Simulation summary

r2SCAN predicts that Cu10Hg3Zn2Sn5S20 in C2, no. 5 has a formation energy of -0.5 eV per atom.
r²SCAN+U predicts that Ba2MgNpO6 in Fm-3m, no. 225 has a field gradient Vzz (Ba) of 0.00 ×10²¹ V/m², a field gradient Vzz (Mg) of 0.00 ×10²¹ V/m², a field gradient Vzz (O) of 2.07 ×10²¹ V/m², a field gradient's asymmetry (O) of 0.00, a quadrupole coupling size (O) of 1.28 MHz and a highest NQR line (O) of 0.384 MHz.
r²SCAN+rVV10 shifted to the HSE06 gap predicts that KPb2Br5 in I4/mcm, no. 140 has a refractive index at 589 nm (across c) of 2.33 and a refractive index at 589 nm (along c) of 2.26. Experiment gives KPb2Br5 (monoclinic, P21/c) a refractive index of 2.247 (at 630 nm, greatest principal value).
r2SCAN gives Pr2Rh3Ge in R-3m, no. 166 a mean Bader basin volume (Pr) of 18.8 Å³, a mean Bader basin volume (Rh) of 19.5 Å³ and a mean Bader basin volume (Ge) of 16.6 Å³.